At the DFT (r2SCAN) level, PbS8SrW2 (I-4) (remark: doubtful) shows an effective mass of electrons of 1.60 m_e. At the AM05 level, In2NP (P3m1) (P3m1 order with 12% unlike pairs) (remark: doubtful: it includes the strain energy of another functional's geometry) shows an E − E(P3m1 order, 25% unlike pairs) of -9.017 meV/atom. At the DFT (r2SCAN) level, SSb4Sc5 (Immm) shows a calculated band gap Eg of 0.0 eV. At the DFT (LDA) level, C6H2Cl4 (P21/c) shows a mh* (harmonic average over directions) of 2.528 m_e. According to r2SCAN+rVV10, Br2H2Se2TiZr (R3m) (biaxial ε∥ = -2.25%, (0001) plane) has a calculated band gap Eg of 1.4 eV. According to DFT (r2SCAN), Ag3AsK3Sb (R3m) (under an applied pressure of 3 GPa) has a lowest photon energy hν with α ≥ 10 μm⁻¹ of 1.859 eV, a 589 nm reflectivity of 38.68 %, a refractive index n (λ = 589 nm) of 4.110, an extinction coefficient at 589 nm of 0.836, a refractive index n (λ = 193 nm) of 1.075 and an extinction coefficient at 193 nm of 1.232. At the BLYP level, O4TiV (Pmc21) (biaxial ε∥ = -0.75%, (001) plane) shows a net spin moment of 0.2 Bohr magnetons per atom. According to DFT (PBEsol), Sr2CdAg4Ga3 (P-4m2) has a mean atomic volume of 22 Å^3/atom.